Computed values

## rhombohedral lead hafnate in R-3, rhombohedral, (11-20)-oriented surface, slab thickness = 11.0 Å
PET-OMat-S (machine-learned potential) results
surface energy σ: 0.70 J/m2

## monoclinic KNaZnO2 in C2/c, monoclinic, (001)-oriented surface, slab thickness = 8.9 Å
DFT-PBEsol results
ionisation energy: 3.68 eV

## monoclinic Sc2AlInSe6 in Cm, monoclinic
PET-MAD-S 1.6+D3(BJ) (machine-learned potential) results
remark: doubtful: the cell and its end members may not have kept one structure
energy relative to the composition-weighted average of ScInSe3 and ScAlSe3 in their Cmc21 forms: 4.239 meV atom⁻¹

## orthorhombic beryllium silicon nitride in Pna21, orthorhombic, Cl(N) center (site 1 of 2), x_Cl = 6.25%
DFT (r2SCAN) results
calculated largest E_g near the Fermi energy: 2.641 eV
calculated energy separation between the highest filled and lowest empty states: 2.168 eV

## wolframite-type magnesium molybdate in P2/c, monoclinic, Pd(Mo) center, 1 out of 4
DFT (r2SCAN) results
total spin moment m_s of the cell: 2 μ_B
largest on-site spin moment: 0.692 μ_B

## monoclinic MoGe2O6 in C2/c, monoclinic, (001)-oriented surface, slab thickness = 10.6 Å
PBEsol+DMFT results
largest long-lived d-shell local moment in the paramagnetic state: 0.903 μ_B
highest instantaneous on-site magnetic moment of the d electrons: 1.655 μ_B

## SrNiSi2 in R-3m, (10-10) surface, 5.6 Å film
DFT-PBEsol results
E_vac − E_F: 3.45 eV

## rhombohedral KBiTe2 in R-3m, rhombohedral, (11-20)-oriented surface, slab thickness = 9.0 Å
TM results
ionisation energy: 4.54 eV

## tetragonal TiBi2 in I4/mcm, tetragonal
hybrid DFT (HSE06) results
average DOS within approximately ±0.2 eV of the Fermi level: 0.413 states/eV per atom

## SrZnSn2 in P21/m, (010) surface, 9.0 Å film
WC results
calculated bandgap: 0.00 eV

## orthorhombic Pt5Sn in Cmmm, orthorhombic, V(Sn)^0 center, 36-atom supercell
DFT (r2SCAN) results
average nearest-neighbor outward relaxation at the defect site: -0.075 angstrom
maximum displacement of a host atom from its unrelaxed position: 0.128 angstrom

## cubic HfCoNiIn in F-43m, cubic, (110)-oriented surface, slab thickness = 4.4 Å
PET-OMat-S (machine-learned potential) results
surface energy σ: 1.43 J/m2

## Sr5InGa5 in P-6m2, neutral He interstitial, 33-atom cell, from the pure elements
DFT-PBEsol results
ΔE_f: 1.23 eV

## tetragonal Mn2IrCo2AuAl2 in P-4m2, tetragonal
DFT (r2SCAN) results
V/N: 13.4 Å³/atom

## rhombohedral magnesium orthovanadate in R-3m, rhombohedral, H(O) center (3-fold site), 1 out of 32
DFT (r2SCAN) results
total spin moment m_s of the cell: 1 μ_B
largest on-site spin moment: 0.759 μ_B

## trigonal Mo2SSe2Te in P3m1, trigonal
TASK results
calculated largest E_g near the Fermi energy: 0.528 eV
calculated energy separation between the highest filled and lowest empty states: 0.528 eV

## ZrWO4 in I41/amd
hybrid DFT (HSE06) results
average DOS within approximately ±0.4 eV of the Fermi level: 0.301 states/eV per atom

## CoNi2Al2, film, in (10-11) orientation,, ≈9-Å-thick layer with the outermost Al substituted by Cu, indices in the ordered crystal's lattice basis
DFT (r2SCAN) results
magnetic moment per atom: 0.42 μB per atom

## TaV5C4 in C2/m
MACE-MPA-0 (machine-learned potential) results
V/N: 10.8 Å³/atom

## trigonal Ni7Cu2 in P-31m, trigonal
DFT-PBEsol results
enthalpy of formation: 0.03 eV per atom

## T′-La2CuO4 in I4/mmm, Ta substituting for La, 1 in 10
DFT-PBEsol results
substitution energy: -0.02 eV

## trigonal W3MoS7Te in P3m1, trigonal
rVV10 results
cell parameter a: 3.258 angstrom
unit-cell parameter c: 25.39 angstrom

## orthorhombic Ag3PSe4 in Pmn21, orthorhombic, Ni(P) center, 1 out of 4
DFT-PBEsol results
calculated energy separation between the highest filled and lowest empty states: 0.000 eV

## mercuric iodide, two-dimensional (2D) nanosheet
HSEsol results
calculated largest E_g near the Fermi energy: 2.962 eV
calculated energy separation between the highest filled and lowest empty states: 2.962 eV